Computed values

With ωB97M-V/SMD//B3LYP-D4, we obtain for Si-N bond breaking in silicon nitride (modeled by the cluster Si(NHSiH3)F2-NHSiH3) by an aqueous F⁻/NH4⁺ etchant (3 further explicit waters, etchant at 1 mol/L, its parts already together, associative path) (remark: this method missed its lab check; a lower path may exist; ωB97M-V's Si-N barriers are far below those from measured etch rates) an in vacuo electronic energy contribution to the free energy of activation at 25 °C of 40.0 kJ/mol, an implicit solvation contribution to the free energy barrier at 25 °C of 17.3 kJ/mol, a ZPE contribution to ΔG‡ at 25 °C of -4.1 kJ/mol, a thermal contribution to the activation enthalpy (excluding zero-point energy) at 25 °C of -0.4 kJ/mol and an entropic contribution (−TΔS‡) to the Gibbs free energy of activation at 25 °C of -0.7 kJ/mol. With RPBE//rev-vdW-DF2, we obtain for the reaction TiCpCl3* → TiCl3* + (Cp)* on Si-terminated C54-TiSi2(111) precovered with 3.3 (Cp) per nm² (1.82 nm² cell) (remark: only an estimate, as no saddle converged; the reactant is unbound in this method, so this means little) a forward activation barrier from the adsorbed reactant of 2.82 eV. With r2SCAN+rVV10 on rev-vdW-DF2 geometries, we obtain for an ordered monolayer of the carboxylic acid C12H24O3 (R-COOH → RCOO* + ½ H2, R = 11-hydroxyundecyl) on bare Ag(111) substrate (5.56 molecules per nm², 2 per cell) (remark: not checked against measurements) a grafting energy per molecule from the vapour onto the ungrafted surface (favourable when negative) of -1.54 eV and a φ (uncoated substrate) of 4.53 eV. With harmonic transition-state theory on optB88-vdW//rev-vdW-DF2, we obtain for the reaction Si2H6* → 2 SiH3* on Ni/Si-terminated NiSi(111) precovered with 6.9 Cl per nm² (1.16 nm² cell) (remark: the same calculation in rev-vdW-DF2 missed its lab check on clean surfaces' barriers; the surface itself rearranges; the layer rearranges into a higher form than its reference, and a lower one may exist; only an estimate, as no saddle converged) a log10 of the rate constant of the forward reaction in s⁻¹ at 200 °C of -3.8, a log10 of the rate constant of the forward reaction in s⁻¹ at 300 °C of -1.1, a log10 of the rate constant of the forward reaction in s⁻¹ at 400 °C of 0.8, a log10 of the reverse rate constant in s⁻¹ at 300 °C, per site at unit coverages of -3.6 and a log10 of the reactive sticking probability at 300 °C, assuming no blocking by the layer of -13.8. With DD-r2SCAN, we obtain for the Y_Hf–N_O complex in Hf1 O4 Si1 (I41/amd) (in its lowest form at each charge) (remark: the supercell may bias an open shell's anisotropy; not checked against measurements) a rate of change of formation energy with (001) in-plane biaxial tensile strain at charge 0 of -242 meV/%, a minimum ∂E_form/∂ε over orientations, uniaxial tension along [100] with lateral relaxation, charge state 0 of -156 meV/% and a strain derivative of the defect formation energy for uniaxial stress along [100] (tensile strain positive), charge state 0, maximum over defect orientations of -74 meV/%. With DFT (r2SCAN), we obtain for cleavage through a sheet of Co on Ru sites in the (0001) plane of Ru (P63/mmc) (3.95 Co per nm² or 1 per 4 primitive cells of the plane, neutral cell, cut between atomic planes 2.13 Å apart) a largest site magnetic moment with the two halves pulled rigidly apart by 0.25 Å of 1.68 μB, a largest site magnetic moment with the two halves pulled rigidly apart by 0.45 Å of 1.81 μB, a largest site magnetic moment with the two halves pulled rigidly apart by 0.53 Å of 1.85 μB, a largest site magnetic moment with the two halves pulled rigidly apart by 0.65 Å of 1.89 μB, a largest site magnetic moment with the two halves pulled rigidly apart by 0.9 Å of 1.94 μB and a largest site magnetic moment with the two halves pulled rigidly apart by 1.4 Å of 1.97 μB. With r2SCAN+rVV10, we obtain for the band of the bend of OH bonded to Si (the lower in wavenumber of 2 such; 2 modes per cell) at the reacting site before the step O-H* + O-HfBr3* → (O)2HfBr2* + HBr (earlier: HfBr4 binds at O-H and loses Br as HBr) on amorphous SiO2 with a surface OH density of 4.1 nm⁻² (1.5 nm² cell) (remark: such values missed their lab check in r2SCAN+rVV10; one small patch, and a learned potential made the glass) a mean harmonic wavenumber weighted by IR intensity of 869 cm⁻¹. With HSE06 ΔSCF on r2SCAN+rVV10 geometries, we obtain for a Cl atom (bonded to Zr of the surface; accepting an H bond from O) of reacted HfCp2Cl2 (split into C10H10ClHf (on O) and Cl (on Zr)) on surface-hydroxylated m-ZrO2(-111) (4.5 OH_br/nm²) (coverage 0.75 per nm²) (remark: its lab check passed, but had no case like this; other products may be lower) an EB(Cl 2p3/2) (adsorbate-free surface E_vac = 0, calibrated to one experimental line) of 202.58 eV. Calculations on the reaction CHCHCCHCHCHCO* → CHCHCCHCHCHC* + O* on Rh(100) with RPBE//rev-vdW-DF2 yield a forward activation barrier from the adsorbed reactant of 1.49 eV. With DD-PBE0 on HSE06 geometries, we obtain for the Be_Hf defect in monoclinic HfO2 (P21/c) (charge -1, spin 1/2, about C1 symmetry) (remark: this charge is never the stable one) a total net spin on beryllium atoms of 0.00 electrons, a total net spin on hafnium atoms of -0.02 electrons and a total net spin on oxygen atoms of 1.02 electrons. Calculations on monoclinic ZrO2, space group P21/c, with Y on 6.25% and W on 3.12% of cation sites (stress-free, one quasi-random Zr29Y2WO64 cell) with r2SCAN+rVV10 (remark: not checked against measurements) yield a relative energy with respect to the ferroelectric Pca2_1 phase of -26.7 meV per formula unit. With LAK on r2SCAN geometries, we obtain for an O atom (bonded to 3 Ga at 1.84 to 2.03 Å) (the higher in coupling of 2 such) in In-Ga-O in the amorphous phase (In:Ga at. ratio 1:5) (defect-free, quenched sample 3) (remark: such values missed their lab check; a learned potential made the glass) a NQCC C_Q for ¹⁷O of 5.04 MHz. Calculations on gaseous SiCpMe2 (name: (cyclopentadienyl)dimethylsilicon) with G0W0@ωB97X-D3(BJ)//ωB97X-D3(BJ) (remark: not checked against measurements) yield an EB of occupied level 1 (numbered from the HOMO, degenerate levels grouped) of 7.4 eV, an EB of occupied level 2 (numbered from the HOMO, degenerate levels grouped) of 8.4 eV, an EB of occupied level 3 (numbered from the HOMO, degenerate levels grouped) of 9.7 eV, an EB of occupied level 4 (numbered from the HOMO, degenerate levels grouped) of 9.9 eV, an EB of occupied level 5 (numbered from the HOMO, degenerate levels grouped) of 11.1 eV and an EB of occupied level 6 (numbered from the HOMO, degenerate levels grouped) of 12.0 eV. With LAK on r2SCAN geometries, we obtain for an In atom (bonded to 6 O at 2.13 to 2.27 Å) in amorphous multicomponent oxide with In, Ga and Zn cations in a mole ratio of 10:1:1 (defect-free, quenched sample 6) (remark: such values missed their lab check, which had only other elements; a learned potential made the glass) a ¹¹⁵In NQCC (C_Q) of -128 MHz. Calculations on the reaction Ni(acac)2* → Ni(CH3C(O)CC(CH3)O)(acac)* + H* on Al/Ni-terminated NiAl(110) precovered with 4.9 C2H5 per nm² (1.64 nm² cell, acac: acetylacetonate) with r2SCAN+rVV10//rev-vdW-DF2 (remark: the same calculation in rev-vdW-DF2 missed its lab check on clean surfaces' barriers) yield a forward activation barrier from the adsorbed reactant of 1.92 eV and an ETS relative to the gas-phase reactant of 1.11 eV. With HSE06 on r2SCAN geometries, we obtain for an H atom (neighbours Zn at 1.63 Å (which has 3 O), Ga at 1.77 Å (4 O); nearest O at 2.35 and 2.54 Å) at an O vacancy holding two H (charge 0; as two H on metals; the missing O was bonded to 2 Ga and 2 Zn; nearest metals Zn at 1.7 Å, Ga at 2.0 Å, Ga at 2.2 Å, Zn at 2.4 Å and Zn at 3.5 Å) in Ga-Zn-O in the amorphous phase (Ga:Zn at. ratio 2:1) (remark: such values missed their lab check, which had only other elements; a learned potential made the glass) a quadrupolar coupling C_Q(²H) of 0.072 MHz and an electric-field-gradient (EFG) asymmetry η of 0.24. Calculations on the Al_C–Al_C complex in diamond (C) (in its lowest form at each charge) with hybrid DFT (HSE06) (remark: the pair may not be bound) yield a Fermi level above EV at which the stable charge state changes between 0 and -1, for a hydrostatic volume change of -1.5% of 4.107 eV, a Fermi level above EV at which the stable charge state changes between 0 and -1, for a hydrostatic volume change of +1.5% of 3.966 eV, a (0/-1) transition level above the valence band maximum under -2% biaxial (001) in-plane strain, for the lowest-energy orientation of 3.844 eV, a (0/-1) transition level above the valence band maximum under +2% biaxial (001) in-plane strain, for the lowest-energy orientation of 3.495 eV, a CTL (0/-1) from the valence band edge at -1% strain, [110] uniaxial loading, most favourable orientation of 4.012 eV and a CTL (0/-1) from the valence band edge at +1% strain, [110] uniaxial loading, most favourable orientation of 4.024 eV. With hybrid DFT (HSE06), we obtain for Pb on B's site in Al7BN8 (Cm) (an ordered alloy) a dNN(Pb–N) at q = +1 of 2.12 Å, an off-centre displacement of the Pb atom at charge +1 of 0.08 Å, a dNN(Pb–N) at q = 0 of 2.24 Å, an off-centre displacement of the Pb atom at charge 0 of 0.09 Å, a dNN(Pb–N) at q = -1 of 2.33 Å and an off-centre displacement of the Pb atom at charge -1 of 0.12 Å. Calculations on the V_O–Si_Al complex in θ-Al2O3 (C2/m) (charge 0, spin 1/2, on the Al site with 4 O at a mean 1.77 Å and the O site with 3 Al at a mean 1.79 Å, about C1 symmetry, nucleus: Al with 3 O at 1.81 to 1.87 Å and 1 Si at 2.45 Å, 2.99 Å from the atom with the most spin) with PBEsol on HSE06 geometries yield a quadrupole coupling constant CQ(²⁷Al) of -7.16 MHz and a Voronoi spin population of the atom of 0.210 electrons. With r2SCAN with semicore states, we obtain for an O atom (bonded to 1 In, 1 Ga and 2 Zn at 1.87 to 2.19 Å) in amorphous In-Ga-Zn oxide (In:Ga:Zn = 2:1:2) (defect-free, quenched sample 7) (remark: such values missed their lab check; a learned potential made the glass) a NQCC C_Q for ¹⁷O of 2.16 MHz. Calculations on SiMe3(NMe2) adsorbed on GaAs(110), with one OH on each top Ga and one H on each top As (coverage 0.74 per nm², intact) with ωB97M-V//r2SCAN+rVV10 (remark: not checked against measurements; the surface is metastable, as it has a lower form; at best metastable, as a reacted form is lower in r2SCAN+rVV10) yield an adsorption energy, defined as E(adsorbate/surface) − E(surface) − E(free adsorbate) of -0.74 eV. With optB88-vdW//rev-vdW-DF2, we obtain for the reaction Ni(CH2CHCH2)(Cp)* → Ni(CH2CHCH)(Cp)* + H* on Ni-terminated δ-Ni2Si(100) (axes b < a < c) precovered with 22.9 Ni per nm² (1.05 nm² cell) (remark: the same calculation in rev-vdW-DF2 missed its lab check on clean surfaces' barriers; the barrier may be too high, as the path starts above the reactants' lowest state; the program warned about an electronic state) an ETS relative to the gas-phase reactant of -3.31 eV. With DFT (r2SCAN), we obtain for a Ga atom (bonded to 4 O; 3.66 Å from the defect) at interstitial H (charge -1; as H on metal; nearest metals Ga at 1.5 Å, Ga at 2.5 Å, Ga at 2.7 Å, In at 2.9 Å and In at 3.2 Å) in amorphous multicomponent oxide with In, Ga and Zn cations in a mole ratio of 2:3:1 (remark: such values missed their lab check; a learned potential made the glass; usually not the lowest form at this charge) a nuclear quadrupole coupling constant C_Q of ⁷¹Ga of -20.0 MHz and an electric-field-gradient (EFG) asymmetry η of 0.73. With DFT (r2SCAN), we obtain for Ni at the bcc Mo Σ11 (332)[1-10] symmetric tilt boundary (most stable site, one solute atom per 0.93 nm²) a distance from the Ni solute to the nearest Mo atom of 2.48 Å, a QTAIM charge of the Ni solute of -0.68 e and a volume of the Voronoi polyhedron around the Ni solute of 14.8 Å^3. Calculations on an As vacancy with added N near the interface of Al2O3 on As-terminated In0.5Ga0.5As(001) (1.1 Å into the In0.5Ga0.5As from interface 1, the upper As-terminated (001) face of In0.5Ga0.5As against Al2O3) with DFT (r2SCAN) (remark: one site in one model; not checked against measurements) yield a N binding energy at fixed charge state q = 0 (free-atom reference, positive = bound) of 5.82 eV, a binding energy of N in the p-type limit (EF at the In0.5Ga0.5As VBM, free-atom reference, positive if bound) of 5.16 eV, a BE w.r.t. free N atom (positive = bound, midgap EF in In0.5Ga0.5As) of 5.26 eV and a binding energy with respect to free atomic nitrogen for a Fermi level at the In0.5Ga0.5As conduction-band edge (positive means favourable) of 5.35 eV. With HISS, we obtain for Co on Sn's site in rutile SnO2 (P42/mnm) (net spin 2 μB at charge +1 and 1 μB at charge 0) (remark: the spin is unsure; a lower electronic state was found; from an extrapolated curve; such barriers missed their lab check, and real ones can be far lower) an electron capture barrier Eb (classical, CCD, initial charge state q = +1) of 0.77 eV. With HSE06 ΔSCF on r2SCAN+rVV10 geometries, we obtain for a C atom (in C7H11NZr; bonded to H, 2 C and Zr; one of 5 alike) of the adsorbed product of the step O-H* + O-Zr(C5H5)(NMe2)2* → (O)2Zr(C5H5)(NMe2)* + HNMe2 (earlier: ZrCp(NMe2)3 binds at O-H and loses NMe2 as HNMe2) on amorphous InGaZnO4 with 6.9 OH per nm² (coverage 0.86 per nm²) (remark: not checked against measurements; one small patch, and a learned potential made the glass; the surface is metastable, as it has a lower form; the product may have lower forms) a ΔBE(C 1s) vs. gas-phase ZrCp(NMe2)3 C bonded to H, 2 C and Zr of 0.17 eV. With r2SCAN with semicore states, we obtain for an O atom (bonded to 1 In and 3 Zn at 1.87 to 2.16 Å) in amorphous In-Ga-Zn oxide (In:Ga:Zn = 1:1:2) (defect-free, quenched sample 7) (remark: such values missed their lab check; a learned potential made the glass) a NQCC C_Q for ¹⁷O of 2.07 MHz. Calculations on an ordered monolayer of the sulfonic acid C12H26O3S (R-SO3H → RSO3* + H*, R = dodecyl, H* on a surface anion) on bare hexagonal La2O3(0001) with r2SCAN+rVV10 on rev-vdW-DF2 geometries (remark: not checked against measurements; a small difference, which magnifies errors; at one density or more, includes a rearrangement of the surface) yield a reaction energy per additional molecule as coverage goes from 2.99 to 3.74 nm⁻² (negative if favourable) of -4.8 eV and a reaction energy per additional molecule as coverage goes from 3.74 to 4.99 nm⁻² (negative if favourable) of -0.4 eV. With hybrid DFT (HSE06), we obtain for interstitial O in amorphous In-Ga-Zn-O with an In:Ga:Zn atomic ratio of 3:1:1 (mean over sites) (remark: a learned potential made the glass; not checked against measurements; it may sooner change its charge at most sites; a lower hop is often missed) a lowest single-hop barrier (charge -2, the spare oxide ion moves on) of 0.90 eV and a lowest single-hop barrier (charge 0, the O-O bond passes to another pair of O) of 1.42 eV. Calculations on an α-In2Se3-type monolayer of In2Se2Te (Se-In-Se-In-Te from the bottom) (the polar form is the one with its fourfold metal below, in the reversed form with its fourfold metal above, on the polar form's lattice) with DFT (r2SCAN) (remark: not checked against measurements) yield a total energy referenced to the polar state of -4.10 meV per 5-atom cell and an electrostatic potential step ΔV (upper minus lower vacuum) of 1.497 V. Calculations on C replacing O near the interface of an amorphous HfO2 layer on amorphous In3GaZn2O8 (2.5 Å into the amorphous In3GaZn2O8 from interface 1) with hybrid DFT (HSE06) (remark: one site in one model; one charge is only metastable; includes a wider rearrangement of the stack; its depth differs with its charge; this method missed its lab check) yield a +4/+3 CTL referenced to the VBM of amorphous In3GaZn2O8 of 3.32 eV and a +2/+1 CTL referenced to the VBM of amorphous In3GaZn2O8 of 3.47 eV.